Simulation summary

DFT (r2SCAN) gives an iron atom occupying a platinum lattice site (next to 3 Ag and 9 Pt) in Ag$_{2}$Pt$_{3}$ (No. 164) (1 in 21) a lattice parameter along the a axis of 2.772 Å, a c-axis lattice parameter of 11.91 Å, a ⟨d⟩ from the doped site to its 12 NNs of 2.801 Å and a ΔV/V (per-atom volumes) of -0.251 %. DFT (r2SCAN) gives plumbic oxide (No. 87) (remark: doubtful: two programs disagree under PBEsol) a calculated band gap E$_{g}$ of 0.65 eV. Measurements on PbO2 (β, P42/mnm) find an optical gap of 1.7 eV. DFT (r2SCAN) gives the (001) surface of AgCuF3 (Pnma) (8.3 Å film) (remark: doubtful) a γ$_{surf}$ of 0.35 J/m2. DFT (PBEsol) predicts that La$_{4}$CaTe$_{5}$(001) (No. 139) (16.0 Å film) has a workfunction of 3.02 eV. SOGGA11 predicts that a neutral manganese interstitial in MnI$_{4}$ (No. 2) (30-atom cell) has a calculated energy of the lowest unoccupied state relative to the highest occupied state of 0.000 eV. DFT (PBEsol) gives IrFe$_{5}$(100) (No. 65) (8.1 Å film) a DOS near E$_{F}$ (about ±0.2 eV) of 0.963 states/eV per atom, a spin polarization near the Fermi level of -2.49 % and a highest spin moment of any atom of 2.769 μ_B. DFT (PBEsol) predicts that ZnYMgCa(110) (No. 99) (5.0 Å film) has a workfunction of 3.08 eV. DFT (PBEsol) predicts that Ni$_{2}$PtCo$_{3}$Fe$_{6}$ (No. 44) has a DOS near E$_{F}$ (about ±0.4 eV) of 1.174 states/eV per atom, a spin polarization near the Fermi level of -24.08 % and a highest spin moment of any atom of 2.604 μ_B.